When the substitutional complex of seven C atoms occupying B(-1,-1), B(0,0), B(1,0), B(1,1), N(-1,-1), N(0,0), N(1,0) and one Be atom occupying B(0,-1) in hexagonal BN subjected to (+0.8, +1.8)% strain is calculated with ΔSCF with r2SCAN, the triplet energy ET is 2.47 eV.